DFT results

1. missing Si atom near the SiO2/4H-SiC(1-100) interface, in 4H-SiC, 3.8 Å from interface 2, site coordinated by 4 C: HSE06 (remark: one site in one model; this method missed its lab check) C-13 Fermi contact hyperfine constant A_iso of the most spin-polarized atom, charge state -2 69.7 MHz
2. amorphous In-Zn oxide (In:Zn = 1:5), O atom (bonded to 1 In and 3 Zn; 2.80 Å from the defect) at an O vacancy holding one H (charge +1; as H on metal; the missing O was bonded to 2 In and 1 Zn; nearest metals Zn at 2.0 Å, In at 2.1 Å, In at 2.5 Å, Zn at 2.8 Å and Zn at 3.2 Å): r²SCAN (remark: such values missed their lab check; a learned potential made the glass) ¹⁷O C_Q 4.18 MHz, quadrupolar asymmetry 0.36
3. bare Cu(100), ordered monolayer of the phosphonic acid C6H2F5O3P (R-PO(OH)2 → RPO3H* + ½ H2, R = pentafluorophenyl), 3.94 molecules per nm², 2 per cell: optB88-vdW on rev-vdW-DF2 geometries (remark: not checked against measurements) reaction energy per molecule relative to the uncoated surface and gas-phase molecules (negative = favorable) -2.42 eV
4. 4H-SiC, Si-O pair (Si_C–O_i), quasi-cubic C site, spin moment 1 μB in charge state +3 and 0 μB in charge state +2: HISS (remark: one charge is never the lowest (negative U); such values missed their lab check) vertical emission energy for radiative capture of an electron by the defect in charge state +3 2.83 eV, vertical photoionization energy for hole emission from charge state +3 0.85 eV
5. amorphous Al2O3 film on amorphous In3GaZn2O8, O atom (bonded to 1 Ga at 1.91 Å, 1 Zn at 1.94 Å and 1 In at 2.24 Å; 3.0 Å from the defect's centre; 2.6 Å into the amorphous In3GaZn2O8 from the interface) at an O vacancy with added N (charge +1; 0.1 Å into the amorphous In3GaZn2O8 from the interface) in a stack: HSE06 ΔSCF (remark: atoms' shifts narrowly missed their lab check; one small model of the interface) O 1s BE shift vs. the same atom without the defect 0.23 eV
6. one Al adatom on unsupported puckered single-layer GeS: rev-vdW-DF2 (remark: such values missed their lab check) (+2/+1) double donor level above the valence band -0.86 eV, (+2/+1) double donor level below the conduction band 2.51 eV, (+2/+1) charge transition level relative to the vacuum level -6.02 eV
7. gallium zinc oxide (amorphous, 1 Ga per 5 Zn), Zn atom (bonded to 3 O; to 4 O without the defect; 1.77 Å from the defect) at an O vacancy (charge 0; the missing O was bonded to 4 Zn; nearest metals Zn at 1.3 Å, Zn at 1.7 Å, Zn at 1.8 Å, Zn at 2.9 Å and Zn at 3.5 Å): HSE06 on r²SCAN geometries (remark: such values missed their lab check; a learned potential made the glass) electric quadrupole interaction constant C_Q(⁶⁷Zn) -9.9 MHz
8. gallium zinc oxide (amorphous, 1 Ga per 1 Zn), O atom (bonded to 2 Ga and 1 Zn; 3.67 Å from the defect) at an O vacancy (charge +2; the missing O was bonded to 2 Ga and 1 Zn; nearest metals Zn at 2.0 Å, Ga at 2.2 Å, Ga at 2.9 Å, Zn at 3.3 Å and Ga at 3.5 Å): r²SCAN (remark: such values missed their lab check; a learned potential made the glass) ¹⁷O C_Q -4.86 MHz, quadrupolar asymmetry 0.64
9. layered hexagonal AlN alloyed with Ca and Hf (16.7% and 16.7% of the cation sublattice, respectively), flat layers imposed, -1% biaxial strain relative to the wurtzite phase's (0001) plane, one Al32Ca8Hf8N48 SQS cell: HSE06 on r²SCAN+rVV10 geometries (remark: this method missed its lab check) theoretical band-gap energy (counting any defect levels) 2.4 eV
10. HfZrO4 (Pc), Y-Y pair (Y_Zr–Y_Zr), polar orthorhombic phase, Hf and Zr in alternate (001) planes, charge -1, spin 1/2, about C1 symmetry, nucleus: O with 2 Hf at 2.05 to 2.25 Å and 1 Zr at 2.18 Å, 2.38 Å from the atom with the most spin: r²SCAN on HSE06 geometries (remark: this charge is never the stable one; in a test radical the isotropic part was over 25% off the all-electron value) ¹⁷O Fermi contact term -43.9 MHz, anisotropic ¹⁷O hyperfine coupling constant b (A∥ = a + 2b) -40.9 MHz
11. gas-phase addition reaction between Nb((CH3)3CN)(N(CH3)2)3 and BH3 that gives NbH(BH2NC(CH3)3)(N(CH3)2)3: ωB97X-D3(BJ) Hirshfeld atomic charge on niobium in reactant 1 0.78 e, internuclear distance of the reacting B–H bond in the second reactant 1.20 Å, Mayer bond order of the reacting B-H bond in the second reactant 0.98, Hirshfeld charge on B in the second reactant 0.18 e
12. oxidative addition reaction RhCl3 + N2H4 → Rh(NH2)2Cl3 in the gas phase: PBE0-D3(BJ)//ωB97X-D3(BJ) (remark: the same calculation in ωB97M-V missed its lab check on activation energies; a ground state's spin is unsure; spin-contaminated) singlet TS enthalpy at 298 K with respect to the isolated reactants (step 2 of 2) -13.1 kJ mol⁻¹
13. AlN, S-Sc pair (S_N–Sc_Al), charge 0, spin 1/2, about Cs symmetry, nucleus: Sc with 4 N at 2.05 to 2.46 Å and 1 S at 2.39 Å, part of the defect and with the most spin: HSE06 site spin magnetisation (Voronoi-cell integration) 0.535 electrons, local s-channel spin population (PAW-sphere projection) 0.006 electrons, p-projected spin magnetization within the atom's PAW sphere 0.009 electrons, d-orbital spin population in the atom's PAW sphere 0.486 electrons
14. aqueous-phase Si–Ge bond scission by HF + H3O⁺ in the SiGe model cluster SiH2(OH)-GeH3, explicit solvation by 3 extra waters, 1 molar etchant in preassociated form, associative channel, distinct from the lowest channel identified: r²SCAN-D4/SMD//B3LYP-D4 (remark: this method missed its lab check; ωB97M-V's barriers for Ge and SiGe are far above those from measured etch rates) activation free energy at 25 °C (largest rise from the reactants or any earlier minimum) 99.0 kJ mol⁻¹
15. a shorted capacitor of polar (Pca21) HfO2 (111) between Ru(0001) electrodes, 6 cation planes thick, hcp Ru strained to fit the film, abrupt single-domain model, polarization counted from cubic fluorite, with 1/2 O removed for each outermost cation at its top interface, polarized away from the top interface, planes counted from the interface that the polarization points away from: r²SCAN+rVV10 (remark: not checked against measurements) Bader charge averaged over the cations in cation plane 1 2.39 e, Bader charge averaged over the cations in cation plane 2 2.66 e, Bader charge averaged over the cations in cation plane 3 2.66 e, Bader charge averaged over the cations in cation plane 4 2.66 e, Bader charge averaged over the cations in cation plane 5 2.66 e, Bader charge averaged over the cations in cation plane 6 2.51 e
16. bare monoclinic ZrO2(-111), O atom (bonded to C, and to Zr of the surface) of intact adsorbed acetone, coverage 0.75 per nm²: r²SCAN ΔSCF on r²SCAN+rVV10 geometries (remark: not checked against measurements; a bond of the surface opens) core-level O 1s binding-energy shift (relative to O bonded to C in gaseous acetone) -2.11 eV, initial-state part of the O 1s shift (relative to O bonded to C in gaseous acetone) -0.01 eV, final-state (screening) part of the O 1s shift (relative to O bonded to C in gaseous acetone) -2.10 eV